Calculated properties

r2SCAN meta-GGA gives trigonal MgZrSb2 (magnesium zirconium antimonide) (P-3m1) a density of states within about 0.2 eV of the Fermi level of 0.295 states/eV per atom and a mean Fermi velocity of 5.555 10⁵ m/s.
r2SCAN+D3(BJ)-ATM predicts that a (10-11) slab of rhombohedral intermetallic Rh2ZnSn4 (R-3m) (7.4 Å thick) has a density of states within about 0.2 eV of the Fermi level of 0.484 states/eV per atom.
HSE06 hybrid DFT predicts that Ga7Al3 (C2/m) has a density of states within about 0.2 eV of the Fermi level of 0.324 states/eV per atom.
WC gives the (110) surface of AgInSn (F-43m) (9.3 Å film) a density of states within about 0.2 eV of the Fermi level of 0.361 states/eV per atom.
HSE06 hybrid DFT gives a (010) slab of monoclinic intermetallic MgZnGa (C2/m) (8.5 Å thick) (remark: doubtful) a density of states within about 0.2 eV of the Fermi level of 0.376 states/eV per atom.
r2SCAN meta-GGA predicts that a (100) slab of tetragonal intermetallic CaPd2InGa (P4/nmm) (8.7 Å thick) has a density of states within about 0.2 eV of the Fermi level of 0.472 states/eV per atom.
DFT (PBEsol) gives a (010) slab of orthorhombic intermetallic Ta11W (Cmmm) (13.9 Å thick) a density of states within about 0.2 eV of the Fermi level of 1.262 states/eV per atom.
DFT-LDA gives a (10-10) slab of hexagonal Cu5Si (copper silicide) (P-62m) (15.2 Å thick) a density of states within about 0.2 eV of the Fermi level of 0.347 states/eV per atom.